Within r2SCAN+U, BaMnV2O8 [P-3, No. 147] is found to have an E_VBM − E_VBM(opposite spin) of 0.02 eV and an opposite-spin CBM relative to the overall CBM of 0.39 eV. Within r2SCAN+U+rVV10, KIn2TiBr6 [P-1, No. 2] is found to have an E_VBM − E_VBM(opposite spin) of 0.57 eV and an opposite-spin CBM relative to the overall CBM of 0.64 eV. Within r2SCAN, Cs2EuP4O12 [I-4, No. 82] is found to have an E_VBM − E_VBM(opposite spin) of 5.37 eV and an opposite-spin CBM relative to the overall CBM of 0.07 eV. Within r2SCAN+rVV10, Cs2U2SnTe6 [C2/m, No. 12] is found to have an E_VBM − E_VBM(opposite spin) of 0.34 eV and an opposite-spin CBM relative to the overall CBM of 1.43 eV. Within r2SCAN+U, CaCrP4O12 [C2/c, No. 15] is found to have an E_VBM − E_VBM(opposite spin) of 3.44 eV and an opposite-spin CBM relative to the overall CBM of 1.04 eV. NaMgMnCl6 [C2/c, No. 15] was studied in r2SCAN+U, where its E_VBM − E_VBM(opposite spin) equals 0.42 eV and its opposite-spin CBM relative to the overall CBM equals 2.65 eV. Within r2SCAN, K3Gd(BH4)6 [P21/c, No. 14] is found to have an E_VBM − E_VBM(opposite spin) of 0.10 eV and an opposite-spin CBM relative to the overall CBM of 1.05 eV. LaAl2CmO6 [Imm2] was studied in r2SCAN, where its E_VBM − E_VBM(opposite spin) equals 0.70 eV and its opposite-spin CBM relative to the overall CBM equals 0.09 eV. Within r2SCAN+U, CrV2O5 [Cc, No. 9] is found to have an E_VBM − E_VBM(opposite spin) of 2.39 eV and an opposite-spin CBM relative to the overall CBM of 0.89 eV. Sr2UMoO6 [P21/c, No. 14] was studied in r2SCAN+U, where its E_VBM − E_VBM(opposite spin) equals 1.97 eV and its opposite-spin CBM relative to the overall CBM equals 0.14 eV. Rb2PaBr4Cl2 [C2/m, No. 12] was studied in r2SCAN+rVV10, where its E_VBM − E_VBM(opposite spin) equals 2.49 eV and its opposite-spin CBM relative to the overall CBM equals 0.45 eV. Within r2SCAN+U, CsNaNpBr6 [P-31c, No. 163] is found to have an E_VBM − E_VBM(opposite spin) of 0.20 eV and an opposite-spin CBM relative to the overall CBM of 0.78 eV. Hg3UTe2Br6 [C2/m, No. 12] was studied in r2SCAN+U, where its E_VBM − E_VBM(opposite spin) equals 0.40 eV and its opposite-spin CBM relative to the overall CBM equals 0.10 eV. Tl2VSe2F [P21/m, No. 11] was studied in r2SCAN, where its E_VBM − E_VBM(opposite spin) equals 0.28 eV and its opposite-spin CBM relative to the overall CBM equals 0.50 eV. Within r2SCAN+rVV10, RbHgPuTe3 [P21/m, No. 11] is found to have an E_VBM − E_VBM(opposite spin) of 0.67 eV and an opposite-spin CBM relative to the overall CBM of 0.12 eV. Am2Sn2O7 [Fd-3m] was studied in r2SCAN, where its E_VBM − E_VBM(opposite spin) equals 2.26 eV and its opposite-spin CBM relative to the overall CBM equals 0.84 eV.